## Ag2BaTe2 in Pnma, No. 62, bismuth incorporated on the tellurium sublattice (Bi_Te) (site 2 of 2), 1 in 16
r2SCAN results
lattice parameter along the a axis: 11.03 Å
lattice parameter b: 4.629 Å
unit-cell edge length c: 11.91 Å
doped-site bond distance d_avg, averaged over the 4 nearest neighbours: 2.856 Å
change in average atomic volume: 0.072 %

## Cu2GeS3 in Imm2, No. 44, carbon incorporated on the sulfur sublattice (C_S) (next to 2 Cu and 2 Ge), 1 in 15
r2SCAN results
lattice parameter along the a axis: 3.638 Å
lattice parameter b: 10.97 Å
unit-cell edge length c: 5.317 Å
doped-site bond distance d_avg, averaged over the 4 nearest neighbours: 1.941 Å
change in average atomic volume: -3.405 %

## ZnPd4Sr2Si3 in P-4m2, No. 115, bismuth incorporated on the silicon sublattice (Bi_Si) (4-fold site), 1 in 12
r2SCAN results
lattice parameter along the a axis: 4.385 Å
unit-cell edge length c: 9.949 Å
doped-site bond distance d_avg, averaged over the 4 nearest neighbours: 2.769 Å
change in average atomic volume: 2.093 %

## AlHf2N in R-3m, No. 166
r2SCAN results
lattice parameter along the a axis: 3.177 Å
unit-cell edge length c: 21.55 Å

## ZnCd5Se4Te2 in Cm, No. 8
r2SCAN results
lattice parameter along the a axis: 16.21 Å
lattice parameter b: 4.381 Å
unit-cell edge length c: 10.45 Å

## IrNb in Pmma, No. 51, zinc incorporated on the iridium sublattice (Zn_Ir) (site 1 of 2), 1 in 12
r2SCAN results
lattice parameter along the a axis: 13.73 Å
lattice parameter b: 2.857 Å
unit-cell edge length c: 4.846 Å
doped-site bond distance d_avg, averaged over the 12 nearest neighbours: 2.825 Å
change in average atomic volume: -0.077 %

## AuV4C2S in P-6m2, No. 187
r2SCAN results
lattice parameter along the a axis: 3.039 Å
unit-cell edge length c: 11.81 Å

## InCd3ScO6 in R3m, No. 160
r2SCAN results
lattice parameter along the a axis: 3.497 Å
unit-cell edge length c: 45.58 Å

## V3Zr4N7 in R3m, No. 160
r2SCAN results
lattice parameter along the a axis: 3.150 Å
unit-cell edge length c: 51.97 Å

## Zn7CuBa2 in P-4m2, No. 115, gallium incorporated on the zinc sublattice (Ga_Zn) (site 2 of 5), 7.14% Ga
r2SCAN results
remark: doubtful: the k-mesh, or the interpolation on it, may be too coarse
lattice parameter along the a axis: 4.502 Å
unit-cell edge length c: 10.64 Å
doped-site bond distance d_avg, averaged over the 4 nearest neighbours: 2.610 Å
change in average atomic volume: -0.805 %

## In3Pt2 in P-3m1, No. 164, arsenic incorporated on the platinum sublattice (As_Pt), 1 in 12
r2SCAN results
lattice parameter along the a axis: 4.558 Å
unit-cell edge length c: 5.702 Å
doped-site bond distance d_avg, averaged over the 11 nearest neighbours: 3.147 Å
change in average atomic volume: 1.984 %

## LT-PtTiGe, chromium incorporated on the titanium sublattice (Cr_Ti), 1 in 8
r2SCAN results
lattice parameter along the a axis: 5.945 Å
doped-site bond distance d_avg, averaged over the 4 nearest neighbours: 2.562 Å
change in average atomic volume: -0.216 %

## Pb2Cs2STe2 in C2/m, No. 12
HSE06 results
lattice parameter along the a axis: 15.74 Å
lattice parameter b: 5.327 Å
unit-cell edge length c: 8.802 Å
theoretical density: 5.066 g/cm3
mean distance to the closest neighbouring atom: 3.072 Å
lattice angle β of the conventional cell: 120.7 °

## In2Ge2O7 in Fd-3m, Te substituting for Ge, 1 in 8
r2SCAN results
lattice parameter along the a axis: 9.849 Å
doped-site bond distance d_avg, averaged over the 6 nearest neighbours: 2.135 Å
change in average atomic volume: 3.439 %

## Rh5Cr in Amm2, No. 38
r2SCAN results
lattice parameter along the a axis: 4.265 Å
lattice parameter b: 8.058 Å
unit-cell edge length c: 4.652 Å
theoretical density: 11.77 g/cm3
mean distance to the closest neighbouring atom: 2.630 Å
mean separation ⟨d⟩ between chromium and its 12 closest neighbors: 2.655 Å

## Fe2Cs2TeI7 in P1, No. 1, close pair
PBEsol results
remark: not the ground state
lattice parameter along the a axis: 7.274 Å
lattice parameter b: 8.094 Å
unit-cell edge length c: 18.15 Å
shortest Te···Te pair distance d_min: 2.741 Å